DFT results

r2SCAN+rVV10 predicts that a Si atom (in Cl5Si2; bonded to 3 Cl and Si) of the adsorbed product of the step O-H* + Si2Cl6 → O-Si(SiCl3)Cl2* + HCl (SiCl3 = trichlorosilyl) on (3OH + H₂O)/GaN(0001) with one adsorbate on each top-layer Ga (adsorbed at an areal density of 0.95/nm²) (remark: the slab has an unscreened polarization field; the surface is metastable, as it has a lower form; the product may have lower forms) has a shortest bond length Si-Cl of 2.04 Å, a longest bond length Si-Cl of 2.05 Å, a bond length Si-Si of 2.35 Å and a height above the adsorbate-free surface's top heavy atom of 2.9 Å.